{"formula": "BaO₅SiTi", "sg": "C2/c", "xc": "DFT (r2SCAN)", "electron effective mass [mₑ]": 2.20}
{"formula": "C₁₅H₁₀BrClO₂S", "sg": "P-1", "xc": "r²SCAN+rVV10", "electron effective mass [mₑ]": 4.40}
{"formula": "SrSnV2O8", "sg": "P-3m1", "xc": "DFT (r2SCAN)", "electron effective mass [mₑ]": 3.20}
{"formula": "Ba₂Cl₅Rb", "sg": "Immm", "xc": "r²SCAN+rVV10", "electron effective mass [mₑ]": 0.79}
{"formula": "C24H24MnN6O10", "sg": "P-1", "xc": "r²SCAN+rVV10", "electron effective mass [mₑ]": 3.10}
{"formula": "CaSeO₄·2H₂O", "sg": "C2/c", "xc": "r²SCAN+rVV10", "electron effective mass [mₑ]": 0.64}
{"formula": "RbPdPSe4", "sg": "I4/mcm", "xc": "r²SCAN+rVV10", "electron effective mass [mₑ]": 0.58}
{"formula": "C₂₂H₃₂N₂O₅", "sg": "P1", "xc": "r²SCAN+rVV10", "electron effective mass [mₑ]": 3.40}
{"formula": "AgCrS₂", "sg": "R-3m", "xc": "DFT (r2SCAN)", "electron effective mass [mₑ]": 0.65}
{"formula": "YGaCl4", "sg": "C2/c", "xc": "r²SCAN+rVV10", "electron effective mass [mₑ]": 1.50}
{"formula": "AsCl₆Cs", "sg": "C2/c", "xc": "r²SCAN+rVV10", "electron effective mass [mₑ]": 2.10}
{"formula": "Sr2MnGe2O7", "sg": "P-421m", "xc": "r²SCAN+U", "electron effective mass [mₑ]": 0.43}
{"formula": "O₁₄SnTi₃Y₄", "sg": "R-3m", "xc": "DFT (r2SCAN)", "electron effective mass [mₑ]": 2.20}
{"formula": "Mg2Nb2VO8", "sg": "C2/c", "xc": "r²SCAN+U", "electron effective mass [mₑ]": 4.70}
{"formula": "BLi₃O₇SiSn", "sg": "P2₁/m", "xc": "DFT (r2SCAN)", "electron effective mass [mₑ]": 0.58}
{"formula": "Li2AgCrF8", "sg": "Cmmm", "xc": "r²SCAN+U", "electron effective mass [mₑ]": 25.00}